Simulation summary

LaNiCu11 (P-1), neutral Cu vacancy (next to 8 Cu and 2 Ni), 26-atom cell by r2SCAN -> mean outward shift of the defect site's first shell of neighbours -0.029 Å, largest shift of a host atom 0.141 Å
LaYBC2 (I4mm), neutral B-on-C antisite (site 2 of 2), 25-atom cell by r2SCAN -> mean outward shift of the defect site's first shell of neighbours 0.150 Å, largest shift of a host atom 0.150 Å
rhombohedral Al7Ag2Ca3 (R-3m), neutral Ca monovacancy (V_Ca) (16-fold site), periodic cell with 48 atoms by r2SCAN -> mean outward shift of the defect site's first shell of neighbours -0.026 Å, largest shift of a host atom 0.118 Å
Ta13W3 (Amm2), neutral Ta vacancy (site 3 of 7), 32-atom cell by r2SCAN (remark: doubtful: a label or description may not fit the structure that was computed) -> mean outward shift of the defect site's first shell of neighbours -0.041 Å
hexagonal AlGa3Ag (P63mc), neutral Ga-on-Ag antisite defect (Ga_Ag), periodic cell with 40 atoms by r2SCAN -> mean outward shift of the defect site's first shell of neighbours 0.011 Å, largest shift of a host atom 0.037 Å
tetragonal ZrMg14Ca (P4/mmm), neutral Zr-on-Mg antisite defect (Zr_Mg) (site 4 of 5), periodic cell with 32 atoms by r2SCAN -> mean outward shift of the defect site's first shell of neighbours -0.019 Å, largest shift of a host atom 0.043 Å
NaAgN2O4 (Fdd2), neutral O vacancy (3-fold site), 32-atom cell by r2SCAN -> mean outward shift of the defect site's first shell of neighbours -0.322 Å, largest shift of a host atom 0.468 Å
trigonal ordered Hf0.75Ti0.25SeTe (P3m1), neutral Hf-on-Te antisite defect (Hf_Te) (site 4 of 4), periodic cell with 36 atoms by r²SCAN+D3(BJ) -> mean outward shift of the defect site's first shell of neighbours -0.200 Å, largest shift of a host atom 0.285 Å
tetragonal InHfMg2 (P4/mmm), neutral In-on-Mg antisite defect (In_Mg), periodic cell with 32 atoms by r2SCAN -> mean outward shift of the defect site's first shell of neighbours 0.007 Å, largest shift of a host atom 0.064 Å
orthorhombic CrCoMgS4 (Imma), neutral Co monovacancy (V_Co), periodic cell with 28 atoms by PBEsol -> mean outward shift of the defect site's first shell of neighbours 0.268 Å, largest shift of a host atom 0.481 Å
rhombohedral Ta3SrO6 (R3m), neutral Ta monovacancy (V_Ta), periodic cell with 50 atoms by r2SCAN -> mean outward shift of the defect site's first shell of neighbours 0.266 Å, largest shift of a host atom 0.490 Å
SnGe3Te4 (R3m), neutral Ge-on-Sn antisite, 32-atom cell by r2SCAN -> mean outward shift of the defect site's first shell of neighbours -0.069 Å, largest shift of a host atom 0.097 Å
MoPt2Si3 (Pmc21), neutral Pt-on-Si antisite (next to 2 Mo, 4 Pt and 2 Si), 24-atom cell by r2SCAN -> mean outward shift of the defect site's first shell of neighbours 0.082 Å, largest shift of a host atom 0.268 Å
WCrB (Immm), neutral Cr vacancy, 30-atom cell by r2SCAN -> mean outward shift of the defect site's first shell of neighbours -0.063 Å, largest shift of a host atom 0.087 Å
Zr3NbC2N2 (R-3m), neutral Zr-on-Nb antisite, 32-atom cell by r2SCAN -> mean outward shift of the defect site's first shell of neighbours 0.037 Å, largest shift of a host atom 0.038 Å
trigonal CdPb5Se3Te3 (P3m1), neutral Se-on-Te antisite defect (Se_Te) (site 1 of 3), periodic cell with 36 atoms by HSE06 -> mean outward shift of the defect site's first shell of neighbours -0.103 Å, largest shift of a host atom 0.106 Å
rhombohedral Ti5C4O (R-3m), neutral C monovacancy (V_C) (site 2 of 2), periodic cell with 40 atoms by r2SCAN -> mean outward shift of the defect site's first shell of neighbours 0.089 Å, largest shift of a host atom 0.098 Å
orthorhombic GeSi11 (Fmm2), neutral Si monovacancy (V_Si) (site 8 of 8), periodic cell with 36 atoms by r2SCAN -> mean outward shift of the defect site's first shell of neighbours -0.153 Å, largest shift of a host atom 0.315 Å
tetragonal CuHf4Si (P4/mcc), neutral Hf monovacancy (V_Hf), periodic cell with 24 atoms by r2SCAN -> mean outward shift of the defect site's first shell of neighbours -0.024 Å, largest shift of a host atom 0.465 Å
Pt7Ni5 (P2/m), neutral Pt vacancy (next to 2 Ni and 10 Pt), 24-atom cell by r2SCAN -> mean outward shift of the defect site's first shell of neighbours -0.049 Å, largest shift of a host atom 0.063 Å
trigonal ordered Cs0.5Rb0.5Te0.5Se0.5 (P3m1), neutral Se-on-Te antisite defect (Se_Te), periodic cell with 36 atoms by PBEsol -> mean outward shift of the defect site's first shell of neighbours -0.063 Å, largest shift of a host atom 0.123 Å
monoclinic Cu9ScMg2 (C2/m), neutral Cu monovacancy (V_Cu) (site 3 of 3), periodic cell with 36 atoms by r2SCAN -> mean outward shift of the defect site's first shell of neighbours -0.050 Å, largest shift of a host atom 0.087 Å
Hf3Se4Te2 (C2/m), neutral Hf vacancy (next to 3 Se and 3 Te), 27-atom cell by r²SCAN+D3(BJ) -> mean outward shift of the defect site's first shell of neighbours -0.237 Å, largest shift of a host atom 1.938 Å
trigonal Bi2Pd4Sr3Sb2 (P-3m1), neutral Pd monovacancy (V_Pd) (3-fold site), periodic cell with 44 atoms by PBEsol -> mean outward shift of the defect site's first shell of neighbours 0.090 Å, largest shift of a host atom 0.091 Å
tetragonal ordered Hf1.5Zr0.5Pd (P4mm), neutral Zr-on-Hf antisite defect (Zr_Hf) (next to 9 Hf and 5 Pd), periodic cell with 24 atoms by r2SCAN -> mean outward shift of the defect site's first shell of neighbours 0.011 Å, largest shift of a host atom 0.030 Å
triclinic ordered Ga0.7Al0.3 (P-1), neutral Ga monovacancy (V_Ga) (site 2 of 4), periodic cell with 30 atoms by r2SCAN -> mean outward shift of the defect site's first shell of neighbours -0.086 Å, largest shift of a host atom 0.177 Å
monoclinic AlSc4YN6 (C2/m), neutral N monovacancy (V_N) (site 1 of 4), periodic cell with 36 atoms by r2SCAN -> mean outward shift of the defect site's first shell of neighbours 0.081 Å, largest shift of a host atom 0.203 Å
orthorhombic ordered W0.8Mo0.2Si2 (Immm), neutral Si monovacancy (V_Si) (next to 1 Mo, 5 Si and 4 W), periodic cell with 30 atoms by r2SCAN -> mean outward shift of the defect site's first shell of neighbours -0.025 Å, largest shift of a host atom 0.117 Å
monoclinic Zn4Mg8Sr (C2/m), neutral Zn monovacancy (V_Zn), periodic cell with 26 atoms by r2SCAN -> mean outward shift of the defect site's first shell of neighbours 0.011 Å, largest shift of a host atom 0.061 Å
tetragonal Al3Au4Sr2Ge (P-4m2), neutral Al monovacancy (V_Al) (4-fold site), periodic cell with 40 atoms by r2SCAN -> mean outward shift of the defect site's first shell of neighbours 0.113 Å, largest shift of a host atom 0.123 Å
tetragonal WSnCdO6 (P42nm), neutral O monovacancy (V_O) (4-fold site), periodic cell with 36 atoms by r2SCAN -> mean outward shift of the defect site's first shell of neighbours -0.214 Å, largest shift of a host atom 0.772 Å
Ga4As3Sb (I-42m), neutral Ga vacancy, 40-atom cell by r2SCAN -> mean outward shift of the defect site's first shell of neighbours -0.254 Å, largest shift of a host atom 0.511 Å